Computed values

According to PBE0-D3(BJ), the gas-phase reaction Si2H6 + H2O → SiH3(OH) + SiH4 (remark: not checked against measurements) has a reaction enthalpy at 298 K of -65.4 kJ/mol and a reaction entropy at 298 K and 1 bar of 0 J/(mol K).
According to scalar-relativistic r²SCAN, a pair of neutral Si and Ge atoms in vacuum (lowest-energy state found, μ > 0 for Ge(δ+) polarity) has a dipole moment (1.8 Å apart) of 0.03 D and a dipole moment (2 Å apart) of 0.07 D.
At the PBE0-D3(BJ) level, the gas-phase reaction AgCl(PH3) → AgCl + PH3 (remark: not checked against measurements) shows a bond dissociation enthalpy at 298 K of 134.6 kJ/mol and a reaction entropy at 298 K and 1 bar of 140 J/(mol K).
At the transition-state theory on optB88-vdW//r²SCAN+rVV10 level, the reaction Hf(NMe2)4 → Hf(NMe2)3* + NMe2* (Hf(NMe2)4 = tetrakis(dimethylamido)hafnium) at a full inhibitor layer of bis(dimethylamino)dimethylsilane (bound by SiMe2(NMe2)2 + H* → SiC4H12N* + C2H7N; 1.4 per nm²) on Cu native-oxide surrogate, Cu2O(100) with 5.6 bridging OH per square nanometer (A = 1.43 nm², P = 10 Pa) (remark: not checked against measurements; from a constrained structure, not a true saddle; in the adsorbed product the ligand only bridges to the surface; the product can fall back, so it assumes a further step that takes 1 s; with estimated vibrations) shows a log10 of the net rate per site in s⁻¹, ignoring competing reactions (150 °C) of -27.3, a log10 of the net rate per site in s⁻¹, ignoring competing reactions (250 °C) of -25.6 and a log10 of the net rate per site in s⁻¹, ignoring competing reactions (350 °C) of -24.5.
According to LDA, tetragonal Hf0.5Zr0.5O2:Ce (P42/nmc, Ce at 6.25% of cations) (lattice-matched to the polar phase's (111) plane under -2% biaxial strain, own minimum-energy orientation, cation disorder from a single Hf15Zr15Ce2O64 SQS) (remark: the same calculation in r2SCAN+rVV10 missed its lab check; the tetragonal cell is distorted, and is tetragonal only on average) has an energy relative to the polar Pca21 film of 11.0 meV per formula unit.
At the r²SCAN-D4//ωB97X-D3(BJ) level, gaseous ZrCl2Br (name: bromodichlorozirconium) (remark: not checked against measurements) shows an adiabatic ionization energy of 7.71 eV and a vertical electron affinity of 1.18 eV.
At the r²SCAN+rVV10 level, InCp adsorbed on bare β-Ga2O3(010) (molecular adsorbate, areal density 0.73 nm⁻²) (remark: not checked against measurements; partly dissociated, with a bond stretched by over 18%; the surface is metastable, as it has a lower form) shows an adsorption energy (negative if bound) of -2.45 eV.
At the HSE06 on r²SCAN geometries level, an O atom (bonded to 2 In, 1 Ga and 1 Zn; 3.05 Å from the defect) at interstitial H (charge -1; as H on metal; nearest metals In at 1.7 Å, Zn at 1.9 Å, Ga at 2.3 Å, Ga at 2.9 Å and In at 3.3 Å) in amorphous In-Ga-Zn oxide (In:Ga:Zn = 1:3:2) (remark: such values missed their lab check; a learned potential made the glass; usually not the lowest form at this charge) shows a quadrupole coupling C_Q of ¹⁷O of 4.45 MHz.